DFT results

Calculations on Y₂BeO₄ [#62] with hybrid DFT (HSE06) yield a calculated bandgap of 5.76 eV. Calculations on ordered Sb₂Te₀.₅Se₂.₅ [#8] with hybrid DFT (HSE06) yield a calculated bandgap of 0.77 eV. Calculations on cubic pyrochlore Y₂Ge₂O₇ with an optimally tuned hybrid with spin-orbit coupling yield a calculated bandgap of 5.98 eV. Calculations on CuTe [#164] with r2SCAN+rVV10 yield a calculated bandgap of 0.00 eV. Calculations on BiNb₃O₉ [#11] with hybrid DFT (HSE06) yield a calculated bandgap of 3.44 eV. Calculations on chalcopyrite CuGaSe₂ [#122] with DD-r2SCANH with spin-orbit coupling yield a calculated bandgap of 1.25 eV. Measurements on it find a band gap of 1.68 eV (chalcopyrite, 300 K). Calculations on Zn2(NH3)Se2 [Pmn21] with G0W0 with spin-orbit coupling yield a calculated bandgap of 3.14 eV. With hybrid DFT (HSE06), we obtain for BiZnO₂F [#99] a calculated bandgap of 2.57 eV.